{"formula": "low-density a-InGaZnO4 model with ρ = 5.53 g·cm⁻³", "case": "O atom (bonded to 1 Ga and 3 Zn; 3.10 Å from the defect) at interstitial H (charge -1; as a hydroxyl; nearest metals Zn at 2.3 Å, Zn at 2.4 Å, Ga at 3.0 Å, In at 3.0 Å and Zn at 3.0 Å)", "xc": "DFT (r2SCAN)", "remark": "not checked against measurements; a learned potential made the glass; metals trap two of the electrons, and in HSE06 such forms are almost never as stable as charge +1; includes a lasting rearrangement of the glass; without the cell's charged background, about 0.2 eV higher per unit of positive charge; with the core hole its sign may differ", "initial-state oxygen 1s core-electron binding energy minus its mean value in the film without defects [eV]": -0.73, "O 1s binding energy shift without final-state effects, relative to the same atom in the absence of the defect [eV]": -0.01}
{"formula": "α-quartz O2Si", "case": "N in an interstitial position", "xc": "DFT (r2SCAN)", "remark": "the spin is unsure; a lower state may be missing", "number of unpaired electrons in the +3 charge state": 0.0, "number of unpaired electrons in the +2 charge state": 1, "number of unpaired electrons in the +1 charge state": 0.0, "number of unpaired electrons in the 0 charge state": 1, "number of unpaired electrons in the -1 charge state": 0.0, "number of unpaired electrons in the -3 charge state": 0.0}
{"formula": "slab model of the antipolar orthorhombic Pbca HfO2 (100) surface (free-standing, 6 cation layers)", "case": "2 O removed from each face of the 26 Å² slab cell with 2 F added for each one, indexed using cell edges of 10.0, 5.2 and 5.0 Å", "xc": "r2SCAN+rVV10", "remark": "not checked against measurements", "layer-averaged bond length for cation layer 1 (layer 1 outermost, both faces averaged) [angstrom]": 2.097, "layer-averaged bond length for cation layer 2 (layer 1 outermost, both faces averaged) [angstrom]": 2.130, "layer-averaged bond length for cation layer 3 (layer 1 outermost, both faces averaged) [angstrom]": 2.130}
{"formula": "CH3CH2CHCH2 adsorbed on the Ru (0001) facet", "xc": "rev-vdW-DF2", "change in zero-point energy upon adsorption [eV]": -0.07, "net Bader charge of the adsorbate [e]": -0.29, "work-function difference between the surface with and without the adsorbate, one adsorbate per 1.02 nm² [eV]": -0.84, "highest harmonic vibrational frequency of the adsorbate [cm-1]": 3018}